Calculations on tetragonal TiPd₃Pt₄ (space group I4/mmm, #139) with DFT-r2SCAN yield a formation energy per atom of -0.5 eV per atom.